Simulation summary

- Tl3Na2CsCl6 (space group C2/m): r2SCAN+rVV10 electron DOS effective mass 5.1 m₀, effective conduction band density of states (300 K) 2.9e+20 cm^-3, CB1–CB2 separation 0.10 eV, hole eff. mass 2.3 m₀, valence-band density-of-states effective mass 4.9 m₀, 300 K effective density of valence-band states NV 2.8e+20 cm^-3
- MgFeRhO4 (space group P4122): r2SCAN+U electron DOS effective mass 3.6 m₀, effective conduction band density of states (300 K) 1.7e+20 cm^-3, spacing of the two lowest conduction bands in the spin channel of the CBM 0.06 eV, hole eff. mass 3.6 m₀, valence-band density-of-states effective mass 3.4 m₀, 300 K effective density of valence-band states NV 1.6e+20 cm^-3
- Y2SmNa3S6 (space group C2/m): DFT-r2SCAN electron DOS effective mass 1.4 m₀, effective conduction band density of states (300 K) 4.2e+19 cm^-3, CB1–CB2 separation 0.39 eV, hole eff. mass 1.2 m₀, valence-band density-of-states effective mass 2.5 m₀, 300 K effective density of valence-band states NV 1e+20 cm^-3
- Tl2(C2H2O4)(C2O4) (space group P2_1/c): r2SCAN+rVV10 electron DOS effective mass 2.4 m₀, effective conduction band density of states (300 K) 9.4e+19 cm^-3, CB1–CB2 separation 0.06 eV, hole eff. mass 4.6 m₀, valence-band density-of-states effective mass 6.3 m₀, 300 K effective density of valence-band states NV 3.9e+20 cm^-3
- PuScKBr6 (space group P-31c): r2SCAN+rVV10 electron DOS effective mass 4.6 m₀, effective conduction band density of states (300 K) 2.5e+20 cm^-3, spacing of the two lowest conduction bands in the spin channel of the CBM 0.00 eV, spin splitting between the conduction band edges 0.32 eV, hole eff. mass 27 m₀, valence-band density-of-states effective mass 15 m₀
- NpTmBaO6 (space group P-31c): DFT-r2SCAN electron DOS effective mass 30 m₀, effective conduction band density of states (300 K) 4.1e+21 cm^-3, CB1–CB2 separation 0.00 eV, hole eff. mass 4.4 m₀, valence-band density-of-states effective mass 6.3 m₀, 300 K effective density of valence-band states NV 4e+20 cm^-3
- Rb4Au2O (space group I4/mmm): DFT-r2SCAN electron DOS effective mass 1.5 m₀, effective conduction band density of states (300 K) 4.6e+19 cm^-3, CB1–CB2 separation 0.40 eV, hole eff. mass 1.6 m₀, valence-band density-of-states effective mass 7.0 m₀, 300 K effective density of valence-band states NV 4.7e+20 cm^-3
- CsNdF4 (space group P4/mmm): DFT-r2SCAN electron DOS effective mass 0.96 m₀, effective conduction band density of states (300 K) 2.4e+19 cm^-3, CB1–CB2 separation 1.19 eV, hole eff. mass 3.8 m₀, valence-band density-of-states effective mass 5.7 m₀, 300 K effective density of valence-band states NV 3.5e+20 cm^-3
- KAcN4H8 (space group C2/c): DFT-r2SCAN electron DOS effective mass 0.46 m₀, effective conduction band density of states (300 K) 7.8e+18 cm^-3, CB1–CB2 separation 1.64 eV, hole eff. mass 5.4 m₀, valence-band density-of-states effective mass 5.0 m₀, 300 K effective density of valence-band states NV 2.8e+20 cm^-3
- calcium molybdenum oxide (space group C2/m): DFT-r2SCAN electron DOS effective mass 2.4 m₀, effective conduction band density of states (300 K) 9.3e+19 cm^-3, CB1–CB2 separation 0.12 eV, hole eff. mass 22 m₀, valence-band density-of-states effective mass 14 m₀, 300 K effective density of valence-band states NV 1.4e+21 cm^-3
- ScAgCaCl6 (space group P-31c): r2SCAN+rVV10 electron DOS effective mass 3.3 m₀, effective conduction band density of states (300 K) 1.5e+20 cm^-3, CB1–CB2 separation 0.02 eV, hole eff. mass 1.8 m₀, valence-band density-of-states effective mass 4.9 m₀, 300 K effective density of valence-band states NV 2.7e+20 cm^-3
- Tl2Rb3I5 (space group C2/m): r2SCAN+rVV10 electron DOS effective mass 1.3 m₀, effective conduction band density of states (300 K) 3.6e+19 cm^-3, CB1–CB2 separation 0.62 eV, hole eff. mass 4.0 m₀, valence-band density-of-states effective mass 6.0 m₀, 300 K effective density of valence-band states NV 3.7e+20 cm^-3
- Ti2Rh2SbAs (space group Pm): DFT-r2SCAN electron DOS effective mass 1.1 m₀, effective conduction band density of states (300 K) 2.8e+19 cm^-3, CB1–CB2 separation 0.02 eV, hole eff. mass 0.89 m₀, valence-band density-of-states effective mass 2.4 m₀, 300 K effective density of valence-band states NV 9.2e+19 cm^-3
- C9H10N4O4 (space group P-1): r2SCAN+rVV10 electron DOS effective mass 7.1 m₀, effective conduction band density of states (300 K) 4.8e+20 cm^-3, CB1–CB2 separation 0.00 eV, hole eff. mass 9.2 m₀, valence-band density-of-states effective mass 11 m₀, 300 K effective density of valence-band states NV 8.8e+20 cm^-3
- Sr8Bi4H2O (space group I4/mmm): r2SCAN+rVV10 electron DOS effective mass 1.1 m₀, effective conduction band density of states (300 K) 2.9e+19 cm^-3, CB1–CB2 separation 0.00 eV, hole eff. mass 0.62 m₀, valence-band density-of-states effective mass 1.5 m₀, 300 K effective density of valence-band states NV 4.7e+19 cm^-3
- FeY2SbO7 (space group Imma): r2SCAN+U electron DOS effective mass 3.4 m₀, effective conduction band density of states (300 K) 1.5e+20 cm^-3, spacing of the two lowest conduction bands in the spin channel of the CBM 0.25 eV, hole eff. mass 2.8 m₀, valence-band density-of-states effective mass 5.5 m₀, 300 K effective density of valence-band states NV 3.3e+20 cm^-3